DFT results

AuCNS in P63mc, no. 186 was studied in r²SCAN, where its softest optical mode frequency at q = 0 (negative if unstable) equals -89.29 cm-1.

Sn2CoCu4Ag in R3m, no. 160 was studied in PET-OMat-S (machine-learned potential), where its softest optical mode frequency at q = 0 (negative if unstable) equals 32.52 cm-1.

Within LDA, In2PSb in P-4m2, no. 115 (with the lattice vectors of In2PAs) is found to have a softest optical mode frequency at q = 0 (negative if unstable) of 13.42 cm-1.

Within GGA-PBE, HfN in P63/mmc (-3% biaxial strain in the (0001) plane, other dimensions held) is found to have a softest optical mode frequency at q = 0 (negative if unstable) of 139.8 cm-1.

W2Ta in Fmmm, no. 69 was studied in r²SCAN, where its softest optical mode frequency at q = 0 (negative if unstable) equals 121.5 cm-1.

VTaN2 in P-6m2, no. 187 (ε_biax = -1% in the (0001) plane) was studied in r²SCAN, where its softest optical mode frequency at q = 0 (negative if unstable) equals 227.2 cm-1.

Within GGA-PBE, hcp cobalt in P63/mmc, no. 194 is found to have a softest optical mode frequency at q = 0 (negative if unstable) of 147.1 cm-1.

Within PBE+D3(BJ), 1T-hafnium disulfide (ε_biax = +1.5% in the (0001) plane) is found to have a softest optical mode frequency at q = 0 (negative if unstable) of 153.2 cm-1.